* second intermediate in Si–Ge bond cleavage of Si(GeH3)(OH)F-GeH3 (SiGe cluster model) by HF in water, 3 further explicit waters, etchant at 1 mol/L, associative path; at this point: with the bond broken and a new group on the center: B3LYP-D4/C-PCM Si-Ge distance (bond to the leaving group) 4.352 Å
* first activated complex in the wet oxidation of the Si-Ge bond of SiGe cluster SiH(OH)2-GeH3 by ClO⁻ in aqueous solution, 3 further explicit waters, etchant at 1 mol/L, multistep oxidation; at this point: Si-O forms: B3LYP-D4/C-PCM Si-Ge distance (bond to the leaving group) 2.398 Å, magnitude of the imaginary frequency 49 cm-1, Si-O distance (forming bond) 2.195 Å, angle between the forming bond and the bond to the leaving group 84 degrees
* second intermediate along the reaction coordinate for Si–Ge cleavage by NH2O⁻ in water (SiGe modeled as a SiH(OH)2-GeH3 cluster), 3 further explicit waters, etchant at 1 mol/L, associative path; at this point: with the bond broken and a new group on the center: B3LYP-D4/C-PCM Si-Ge distance (bond to the leaving group) 4.341 Å
* third intermediate of the F⁻ wet etch step cutting the Si-Ge bond of the SiGe cluster SiH2(GeH3)-GeH3, 4 further explicit waters, etchant at 1 mol/L, associative path; at this point: with the bond broken and a new group on the center: B3LYP-D4/C-PCM Si-Ge distance (bond to the leaving group) 4.478 Å
* TS1 for aqueous H3PO4-assisted Si–Ge hydrolysis of the SiGe model cluster Si(GeH3)2(OH)-GeH3, 3 further explicit waters, etchant at 1 mol/L, direct path with no adduct; at this point: Si-O forms, Si-Ge breaks and H transfer: B3LYP-D4/C-PCM Si-Ge distance (bond to the leaving group) 3.385 Å, magnitude of the imaginary frequency 32 cm-1, Si-O distance (forming bond) 1.705 Å, angle between the forming bond and the bond to the leaving group 172 degrees
* transition state 3 of OH⁻/N(CH3)4⁺ attack on the Si-Ge bond of the SiGe model cluster SiH(OH)2-GeH3 in water, 3 further explicit waters, etchant at 1 mol/L, its parts already together, associative path; at this point: H transfer: B3LYP-D4/C-PCM Si-Ge distance (bond to the leaving group) 4.200 Å, magnitude of the imaginary frequency 1403 cm-1
* first intermediate species in the mechanism by which HF2⁻ splits the Si–Ge linkage of SiH2(GeH3)–GeH3 (a molecular cluster model of SiGe) in water, 6 further explicit waters, etchant at 1 mol/L, associative path; at this point: adduct: B3LYP-D4/C-PCM Si-Ge distance (bond to the leaving group) 2.495 Å, Si-F distance (new bond) 1.975 Å, angle between the new bond and the bond to the leaving group 177 degrees
* third transition state, F⁻(aq) cleavage of Si-Ge in Si(GeH3)(SiH3)(OH)-GeH3 (cluster model of SiGe), 3 further explicit waters, etchant at 1 mol/L, associative path; at this point: H transfer: B3LYP-D4/C-PCM Si-Ge distance (bond to the leaving group) 4.060 Å, magnitude of the imaginary frequency 1246 cm-1
* first intermediate in the aqueous cleavage of the Si-Ge bond of SiH(OH)2-GeH3 (a cluster model of SiGe) by water (helped by H3PO4), 3 further explicit waters, etchant at 1 mol/L, associative path; at this point: adduct: B3LYP-D4/C-PCM Si-Ge distance (bond to the leaving group) 2.425 Å
* second transition state in the aqueous oxidation of the Si-Ge bond of Si(GeH3)2(OH)-GeH3 (a cluster model of SiGe) by peracetic acid with HF, 3 further explicit waters, etchant at 1 mol/L, its parts already together, multistep oxidation; at this point: Ge-O forms, Si-Ge breaks, O-O breaks and 2 H transfers: B3LYP-D4/C-PCM Si-Ge distance (bond to the leaving group) 2.482 Å, magnitude of the imaginary frequency 373 cm-1
* transition state 3 of OH⁻/N(CH3)4⁺ attack on the Si-Ge bond of the SiGe model cluster Si(OH)3-GeH3 in water, 3 further explicit waters, etchant at 1 mol/L, its parts already together, associative path; at this point: H transfer: B3LYP-D4/C-PCM Si-Ge distance (bond to the leaving group) 4.119 Å, magnitude of the imaginary frequency 1293 cm-1
* intermediate in the aqueous oxidation of Si(OH)F2-GeH3 (a cluster model of SiGe) by HO2⁻ at the Si-Ge bond, 3 further explicit waters, etchant at 1 mol/L, multistep oxidation; at this point: adduct: B3LYP-D4/C-PCM Si-Ge distance (bond to the leaving group) 2.416 Å
* second intermediate in the aqueous oxidation of the Si-Ge bond of Si(OH)3-Ge(SiH3)3 (a cluster model of SiGe) by HO2⁻, 3 further explicit waters, etchant at 1 mol/L, multistep oxidation; at this point: with the bond broken and a new group on the center: B3LYP-D4/C-PCM Si-Ge distance (bond to the leaving group) 4.627 Å
* third transition state (TS3) in the mechanism by which HF breaks the Si–Ge bond of Si(OH)3-Ge(SiH3)3 (a cluster representing SiGe) in water, 3 further explicit waters, etchant at 1 mol/L, associative path; at this point: H transfer: B3LYP-D4/C-PCM Si-Ge distance (bond to the leaving group) 4.525 Å, magnitude of the imaginary frequency 944 cm-1